DFT results

When Ga$_{5}$P$_{3}$Se$_{3}$ (Pmm2) is calculated with r²SCAN with spin–orbit coupling (remark: The undoped crystal's own electrons and holes change the coefficient by 10 μV/K or more up to 10¹⁸ per cm³ at 900 K, and the second set's often at heavier doping and lower temperature too. Those values hang on the gap, and on giving electrons and holes the same relaxation time. r2SCAN usually makes a gap too narrow. HSE06 gives these bands a gap of 1.58 eV), the undoped conductivity over relaxation time (600 K) is 0.00017 ×10¹⁸ per Ω m s and the undoped conductivity over relaxation time (900 K) is 0.0095 ×10¹⁸ per Ω m s.

When AgCuAl2S4 (I-42m) is calculated with DFT-r2SCAN, the mean phonon frequency (Ag) is 77 cm-1, the mean phonon frequency (Cu) is 109 cm-1, the mean phonon frequency (Al) is 317 cm-1 and the mean phonon frequency (S) is 273 cm-1.

When lutetium oxide iodide (P4/nmm) (at a temperature of 300 K) is calculated with r²SCAN+rVV10, the median speed (heat carriers along the best direction) is 2.0 km/s and the median lifetime (heat carriers along the best direction) is 3.8 ps.

When CrCsO₇V₂ (P2/c) is calculated with r²SCAN+U, the rms displacement along one axis at 0 K (Cs) is 0.045 Å, the rms displacement along one axis at 0 K (Cr) is 0.037 Å, the rms displacement along one axis at 0 K (V) is 0.039 Å and the rms displacement along one axis at 0 K (O) is 0.057 Å.